Simulation summary

Crystal, Space group, Method, net spin moment [Bohr magnetons per atom]
CuSrAsF7, Pc, r2SCAN meta-GGA, 0.00